Computed values

compound	case	functional	remark	result
reaction Ir(acac)* + O* → Ir* + CH3C(O)2CHC(CH3)O* on Ir(211)	acac: acetylacetonate	harmonic transition-state theory on r2SCAN+rVV10//rev-vdW-DF2	the same calculation in rev-vdW-DF2 missed its lab check on barriers; the barrier may be too low, as DFT didn't follow the whole path; only an estimate, as no saddle converged	log10 of the site-normalized forward rate constant in s⁻¹ at unit coverages, 200 °C -5.0; log10 of the site-normalized forward rate constant in s⁻¹ at unit coverages, 300 °C -1.7; log10 of the site-normalized forward rate constant in s⁻¹ at unit coverages, 400 °C 0.5; log10 of the backward rate constant in site⁻¹ s⁻¹ at 300 °C and unit coverages 9.5
α-cristobalite SiO2(101) with 4.9 single silanols per nm²	band of the bend of OH bonded to Hf and Si (mixed with the wag of NH2 bonded to Hf and N; 2 modes per cell) at the reacting site after the step O-HfCl3* + N2H4 → O-HfCl2(NHNH2)* + HCl (earlier: HfCl4 binds at O-H and loses Cl as HCl), 1.6 nm² cell	r2SCAN+rVV10	such values missed their lab check in r2SCAN+rVV10; the product may have lower forms	lowest harmonic frequency in the band 1056 cm^-1; harmonic wavenumber of the highest mode in the band 1064 cm^-1; ν̃_harm (E ⊥ surface) 1061 cm^-1; harmonic wavenumber ν̃ probed by an in-plane electric field 1056 cm^-1
Pca2₁ ZrO2 with 3.12% Ba on cation sites, compensated by vacancies on 1.56% of O sites	film orientation (001), biaxial strain +2%, one Zr31BaO63 SQS, switching path: uniform, via Pbcm, oxygen through the cation planes	DFT (LDA)	not checked against measurements	ΔE_sw (switching barrier) 125.8 meV per formula unit; energy difference between the reversed and initial states at fixed dopant positions -0.1 meV per formula unit; ferroelectric polarization P_s along c, half of the total reversal 2P_s 65.2 μC cm⁻²
reaction MoCp(CO)2(NO)(g) + 6 O2(g) → Mo(s) + 7 CO2(g) + 5/2 H2(g) + NO(g)	-	CCSD(T) with measured sublimation enthalpies	-	Δ_rH(298 K) -25.48 eV
•Si≡N3 defect near the Si3N4/GaN(1-100) interface	5.0 Å into the amorphous Si3N4 from interface 2, total charge 0, reaction: Si• + H2 → Si-H + H	LC-ωPBE + transition-state theory with a kT/h prefactor	one path at one site in one model; the bonds that change differ from those named; the released atom ends up bonded, not free; an end point may not be fully relaxed; not checked against measurements	log10 of the zero-point-energy-corrected forward reaction frequency in Hz (s⁻¹) at 125 °C 9.3; log10 of the zero-point-energy-corrected forward reaction frequency in Hz (s⁻¹) at 400 °C 11.0
orthorhombic ZrO2 (space group Pbca, antipolar)	epitaxially strained to the (111) plane of the polar phase at 0% biaxial strain, in its own lowest-energy orientation	DFT-PBEsol	not checked against measurements	film energy relative to the polar orthorhombic phase (Pca2_1) film -10.6 meV per formula unit
the reaction Ru(chd)(CO)3* → Ru(chd)(CO)2* + CO* on Ru(0001) precovered with 7.5 O per nm²	1.59 nm² cell, chd: 1,3-cyclohexadiene	rev-vdW-DF2	this method missed its lab check on clean surfaces' barriers	reaction barrier measured from the adsorbed reactant 0.42 eV; apparent activation barrier, referenced to the gas-phase reactant -2.19 eV; E_TS(covered) − E_TS(clean), both relative to the gas phase 1.34 eV
cubic CaF2	La_Ca	DFT-r2SCAN	this charge state isn't settled	r_min(La–F), charge state q = 0 2.43 Å; off-center displacement of La (charge state 0) 0.14 Å; r_min(La–F), charge state q = -1 2.37 Å; off-center displacement of La (charge state -1) 0.21 Å; r_min(La–F), charge state q = -2 2.40 Å; off-center displacement of La (charge state -2) 0.24 Å